Simulation summary

[r2SCAN ΔSCF on r2SCAN+rVV10 geometries] OH-terminated m-ZrO2(-111) (4.5 bridging OH nm⁻²), C atom (bonded to 4 C) of intact adsorbed tBuCOOH, 0.75 nm⁻² coverage (remark: its lab check passed, but had no case like this; at best metastable, as a reacted form is lower): core-level C 1s binding energy (from the vacuum level of the adsorbate-free surface, calibrated to one measured line) = 290.61 eV
[r2SCAN ΔSCF on r2SCAN+rVV10 geometries] adsorbate-free Pd (111) facet, C atom (in C2H5; bonded to 2 H and C, and to Pd of the surface; one of 2 alike) of reacted AlEt3 (split into C2H5Al (on Pd) and 2 × C2H5 (on Pd)), 0.95 nm⁻² coverage (remark: its lab check passed, but had no case like this; other products may be lower): core-level C 1s binding energy (from the Fermi level, calibrated to one measured line) = 283.18 eV
[PBEsol ΔSCF on r2SCAN+rVV10 geometries] bare Al(111), C atom (in C2H5; bonded to 3 H and C; one of 2 alike) of the adsorbed product of the step ZnEt* → Zn* + Et* (earlier: ZnEt2 dissociates at its bond to Et), coverage 0.91 per nm² (remark: its lab check passed, but had no case like this; the product may have lower forms): core-level C 1s binding energy (from the Fermi level, calibrated to one measured line) = 284.52 eV
[HSE06 ΔSCF on r2SCAN+rVV10 geometries] pristine (1-102) facet of α-phase Al2O3, C atom (bonded to H and 2 C; one of 5 alike) of intact adsorbed aniline, 0.82 nm⁻² coverage: core-level C 1s binding energy (from the vacuum level of the adsorbate-free surface, calibrated to one measured line) = 290.29 eV
[HSE06 ΔSCF on r2SCAN+rVV10 geometries] H-covered Ge(100)-p(2×1) with all dimers doubly occupied (one H per dimer Ge), C atom (in C9H17N2Zr; bonded to 3 H and N; one of 4 alike) of the adsorbed product of the step Ge-H* + ZrCp(NMe2)3 → Ge-Zr(C5H5)(NMe2)2* + HNMe2, 0.78 nm⁻² coverage (remark: its lab check passed, but had no case like this; the product may have lower forms): core-level C 1s binding energy (from the vacuum level of the adsorbate-free surface, calibrated to one measured line) = 290.49 eV
[r2SCAN ΔSCF on r2SCAN+rVV10 geometries] hydroxylated bixbyite In2O3(111), with 3.4 bridging OH per nm², C atom (in C12H33HfN4; bonded to 2 H, N and C; C-N 1.49 Å, C-C 1.52 Å; one of 2 alike) of reacted Hf(NEtMe)4 (turned into C12H33HfN4 (with H from the slab, on O)), coverage 0.56 per nm² (remark: its lab check passed, but had no case like this; other products may be lower): core-level C 1s binding energy (from the vacuum level of the adsorbate-free surface, calibrated to one measured line) = 290.39 eV
[HSE06 ΔSCF on r2SCAN+rVV10 geometries] α-cristobalite SiO2(101) surface with 4.9 single silanol groups per nm², C atom (in C3H9O4Si; bonded to 3 H and O) of the adsorbed product of the step O-SiHMe(OEt)* + O3 → O-SiH(OEt)(OOOMe)* (earlier: SiHMe(OEt)2 binds at O-H and loses OEt as EtOH), 0.61 nm⁻² coverage (remark: its lab check passed, but had no case like this; the product may have lower forms): core-level C 1s binding energy (from the vacuum level of the adsorbate-free surface, calibrated to one measured line) = 291.95 eV
[r2SCAN ΔSCF on r2SCAN+rVV10 geometries] amorphous InGaZnO4 with a surface OH density of 6.9 nm⁻², C atom (in C8H19N2Ta; bonded to N and 3 C) of the adsorbed product of the step O-H* + O-Ta(NtBu)(NEt2)2* → (O)2Ta(NtBu)(NEt2)* + HNEt2 (earlier: Ta(NtBu)(NEt2)3 binds at O-H and loses NEt2 as HNEt2), 0.86 nm⁻² coverage (remark: its lab check passed, but had no case like this; one small patch, and a learned potential made the glass; the surface is metastable, as it has a lower form; the product may have lower forms): core-level C 1s binding energy (from the vacuum level of the adsorbate-free surface, calibrated to one measured line) = 290.05 eV
[r2SCAN ΔSCF on r2SCAN+rVV10 geometries] clean (101)-oriented anatase-type TiO2 surface, C atom (bonded to 3 H and C) of intact adsorbed BuSH, 0.86 nm⁻² coverage (remark: its lab check passed, but had no case like this): core-level C 1s binding energy (from the vacuum level of the adsorbate-free surface, calibrated to one measured line) = 290.10 eV
[RPBE ΔSCF on r2SCAN+rVV10 geometries] bare W(110), C atom (bonded to O and W; one of 3 alike) of intact adsorbed W(CO)6, coverage 0.88 per nm² (remark: its lab check passed, but had no case like this; partly dissociated, with a bond stretched by over 18%; at best metastable, as a reacted form is lower): core-level C 1s binding energy (from the Fermi level, calibrated to one measured line) = 285.84 eV
[r2SCAN ΔSCF on r2SCAN+rVV10 geometries] AlN(10-10), with one OH on each top Al and one H on each top N, C atom (in C2H6In; bonded to 3 H and In; one of 2 alike) of the adsorbed product of the step O-H* + InMe3 → O-InMe2* + CH4, coverage 1.08 per nm² (remark: its lab check passed, but had no case like this; the surface is metastable, as it has a lower form; the product may have lower forms): core-level C 1s binding energy (from the vacuum level of the adsorbate-free surface, calibrated to one measured line) = 288.55 eV
[RPBE ΔSCF on r2SCAN+rVV10 geometries] TiN(111), with a full layer of NH in the places of the next N, C atom (in CH3O3S, which has no bond to the surface; bonded to 3 H and S) of reacted MeSO3H (split into CH3O3S (with no bond to the surface) and H (on N)), coverage 1.08 per nm² (remark: its lab check passed, but had no case like this; an idealized termination; other products may be lower; the hole is probably overscreened in this small cell; a charge-transfer final state, so the main line may lie higher): core-level C 1s binding energy (from the Fermi level, calibrated to one measured line) = 285.98 eV
[HSE06 ΔSCF on r2SCAN+rVV10 geometries] (100)-oriented Si0.5Ge0.5 with a bare surface (tilted dimers, p(2×2) superstructure), C atom (bonded to 3 H and C; one of 2 alike) of intact adsorbed ZnEt2, 0.82 nm⁻² coverage (remark: its lab check passed, but had no case like this; one random arrangement of the alloy; at best metastable, as a reacted form is lower): core-level C 1s binding energy (from the vacuum level of the adsorbate-free surface, calibrated to one measured line) = 288.94 eV
[HSE06 ΔSCF on r2SCAN+rVV10 geometries] hydroxylated (0001) surface of wurtzite ZnO with 5.6 bridging OH groups per nm², C atom (in C8H21N2Sn; bonded to 3 H and N; one of 4 alike) of the adsorbed product of the step O-H* + Sn(tBu)(NMe2)3 → O-Sn(tBu)(NMe2)2* + HNMe2, 0.92 nm⁻² coverage (remark: its lab check passed, but had no case like this; the slab has an unscreened polarization field; the slab's own field lowers the top's lines by roughly 0.2 eV against the substrate's; the product may have lower forms): core-level C 1s binding energy (from the vacuum level of the adsorbate-free surface, calibrated to one measured line) = 288.54 eV
[PBEsol ΔSCF on r2SCAN+rVV10 geometries] adsorbate-free Co (0001) facet, C atom (in C2H6In; bonded to 3 H and In; one of 2 alike) of the adsorbed product of the step InMe3 → InMe2* + Me*, 1.19 nm⁻² coverage (remark: its lab check passed, but had no case like this; the product may have lower forms): core-level C 1s binding energy (from the Fermi level, calibrated to one measured line) = 283.04 eV
[PBEsol ΔSCF on r2SCAN+rVV10 geometries] adsorbate-free Ir (111) facet, C atom (in C10H9Co2O4; bonded to O and Co, and to Ir of the surface; one of 2 alike) of reacted dicobalt hexacarbonyl tert-butylacetylene (split into C10H9Co2O4 (on Ir), 2 × CO (on Ir) and H (on Ir)), 0.63 nm⁻² coverage (remark: its lab check passed, but had no case like this; other products may be lower): core-level C 1s binding energy (from the Fermi level, calibrated to one measured line) = 285.70 eV
[r2SCAN ΔSCF on r2SCAN+rVV10 geometries] hydroxylated bixbyite Y2O3(111) substrate with 3.1 × 10¹⁴ bridging OH groups/cm², C atom (in C3H9Si; bonded to 3 H and Si; C-Si 1.88 Å) of reacted SiMe3Cl (split into C3H9Si (on O) and Cl (on Y)), 0.52 nm⁻² coverage (remark: its lab check passed, but had no case like this; other products may be lower): core-level C 1s binding energy (from the vacuum level of the adsorbate-free surface, calibrated to one measured line) = 288.64 eV
[r2SCAN ΔSCF on r2SCAN+rVV10 geometries] adsorbate-free Cu (111) facet, C atom (bonded to H and C, and to 3 Cu of the surface; one of 2 alike) of intact adsorbed C2H2, 1.14 nm⁻² coverage: core-level C 1s binding energy (from the Fermi level, calibrated to one measured line) = 283.55 eV
[r2SCAN ΔSCF on r2SCAN+rVV10 geometries] am-HfO2 with a surface F concentration of 6.7 at./nm², C atom (bonded to 2 H and 2 C; one of 2 alike) of intact adsorbed Ru(EtCp)2, 0.84 nm⁻² coverage (remark: its lab check passed, but had no case like this; one small patch, and a learned potential made the glass; the surface is metastable, as it has a lower form): core-level C 1s binding energy (from the vacuum level of the adsorbate-free surface, calibrated to one measured line) = 290.22 eV
[r2SCAN ΔSCF on r2SCAN+rVV10 geometries] bare Rh(111), C atom (bonded to 2 H and 2 C) of intact adsorbed CpH, coverage 1.01 per nm² (remark: its lab check passed, but had no case like this): core-level C 1s binding energy (from the Fermi level, calibrated to one measured line) = 284.21 eV
[HSE06 ΔSCF on r2SCAN+rVV10 geometries] bare Cu2O(111), C atom (bonded to H and 2 C) of intact adsorbed acetylacetone (enol), coverage 0.81 per nm² (remark: its lab check passed, but had no case like this; another termination may be more stable; the surface is metastable, as it has a lower form; includes a rearrangement of the slab; less sure, as electrons probably drifted into a level that the hole pulls down): core-level C 1s binding energy (from the vacuum level of the adsorbate-free surface, calibrated to one measured line) = 290.29 eV
[HSE06 ΔSCF on r2SCAN+rVV10 geometries] (0001)-oriented hexagonal La2O3 with a hydroxylated surface carrying 10.0 OH sites per nm², C atom (in C2H6Al; bonded to 3 H and Al; one of 2 alike) of the adsorbed product of the step O-H* + AlMe3 → O-AlMe2* + CH4, 0.83 nm⁻² coverage (remark: its lab check passed, but had no case like this; one of several forms of this termination; the surface is metastable, as it has a lower form; the product may have lower forms; a little less sure, as it converged slowly): core-level C 1s binding energy (from the vacuum level of the adsorbate-free surface, calibrated to one measured line) = 287.28 eV
[HSE06 ΔSCF on r2SCAN+rVV10 geometries] clean β-Si3N4(0001) surface, C atom (in C12H9Co2O6; bonded to 2 C and 2 Co) of reacted dicobalt hexacarbonyl tert-butylacetylene (split into C12H9Co2O6 (on N and Si) and H (on N)), 0.67 nm⁻² coverage (remark: its lab check passed, but had no case like this; the surface is metastable, as it has a lower form; other products may be lower): core-level C 1s binding energy (from the vacuum level of the adsorbate-free surface, calibrated to one measured line) = 289.51 eV
[r2SCAN ΔSCF on r2SCAN+rVV10 geometries] adsorbate-free Pt (111) facet, C atom (in CO; bonded to O, and to Pt of the surface) of reacted Mo(CO)6 (split into C5MoO5 (on Pt) and CO (on Pt)), 0.94 nm⁻² coverage (remark: its lab check passed, but had no case like this; other products may be lower): core-level C 1s binding energy (from the Fermi level, calibrated to one measured line) = 286.64 eV